We ran DFT (r2SCAN) on Pt2Cu3 (space group R-3m) (+1.2% biaxial strain in the (0001) plane) and found that its D(E) averaged from about 0.2 eV below to about 0.2 eV above EF is 0.370 states/eV per atom, its total energy per atom referenced to zero strain is 4.128 meV per atom and its average in-plane stress (tensile positive) is 3.959 GPa. When La₃InS (space group Pm-3m, no. 221) is calculated with SCAN, the D(E) averaged from about 0.2 eV below to about 0.2 eV above EF is 0.560 states/eV per atom. We ran DFT (LDA) on In₂AlGaN₃Sb (space group Cm, no. 8) (remark: doubtful) and found that its D(E) averaged from about 0.2 eV below to about 0.2 eV above EF is 0.263 states/eV per atom. We ran hybrid DFT (HSE06) on IrPtGe (space group P-62m) and found that its D(E) averaged from about 0.2 eV below to about 0.2 eV above EF is 0.583 states/eV per atom. We ran r2SCAN-L on Cu2GeTe3 (space group Imm2) (+2% biaxial strain in the (010) plane, other dimensions held) and found that its D(E) averaged from about 0.2 eV below to about 0.2 eV above EF is 0.204 states/eV per atom. We ran hybrid DFT (HSE06) on ZrIrLiAl (space group F-43m, no. 216) and found that its D(E) averaged from about 0.2 eV below to about 0.2 eV above EF is 0.821 states/eV per atom, its average vF is 2.884 10⁵ m/s, its G_Hill is 66.97 GPa, its aggregate Young's modulus Y (VRH) is 174.7 GPa, its C11 is 215.7 GPa and its C12 is 115.2 GPa. We ran rVV10 on WPd3Cu2 (space group P4/mmm) and found that its D(E) averaged from about 0.2 eV below to about 0.2 eV above EF is 0.628 states/eV per atom. We ran WC on BaIn₂ (space group Imma, no. 74) (+1.5% (001) biaxial strain) and found that its D(E) averaged from about 0.2 eV below to about 0.2 eV above EF is 0.212 states/eV per atom, its total energy per atom referenced to zero strain is 2.697 meV per atom and its average in-plane stress (tensile positive) is 0.879 GPa.